With DFT (r2SCAN), we obtain for Sc diffusing by the vacancy mechanism in gold (Au) (#225) (occupying the Au lattice site, associated with a missing Au atom) a Q_B(Sc, TS) from Bader charge analysis of 1.77 e, a transition-state scandium magnetic moment of 0 μB, a relaxation volume ΔV_rel at the transition state of -2.5 Å^3 and a closest Sc-Au contact in the saddle-point configuration of 2.69 Å.

Calculations on one Sc atom on free-standing graphene bearing a double vacancy with 4 rim substitutions alternating between N and O (where the adatom comes to rest) with r2SCAN+rVV10 yield a QTAIM charge of Sc of 1.51 e, an atomic moment of scandium by Hirshfeld analysis of 0.80 μB, a total spin magnetic moment of 1 μB, a shortest Sc–N interatomic distance of 2.08 Å and a shortest Sc–O interatomic distance of 2.10 Å.

Calculations on the Sc_Ga–N_i pair in gallium mononitride (GaN) (charge -1, atom: Sc with 5 N at 1.99 to 2.12 Å, part of the defect) with DFT (r2SCAN) yield a net Bader charge on Sc in the ground state of 1.83 e.

With DFT (r2SCAN), we obtain for Sc_Rh in metallic rhodium (Rh) (#225) a q_Bader(Sc) of 1.57 e, a local magnetic moment on Sc of 0 μB and a d_min(Sc-Rh) of 2.71 Å.

Calculations on Sc_Si in tungsten silicide (WSi2) (#139) with DFT (r2SCAN) yield a q_Bader(Sc) of 1.43 e, a local magnetic moment on Sc of 0 μB, a relaxation volume of 9.3 Å^3, a d_min(Sc-Si) of 2.64 Å and a d_min(Sc-W) of 2.67 Å.

With DFT (r2SCAN), we obtain for the Hf_Zr–Sc_Zr pair in monoclinic zirconium oxide (#14) (charge -1, atom: Sc with 7 O at 2.07 to 2.33 Å, part of the defect) a net Bader charge on Sc in the ground state of 2.11 e.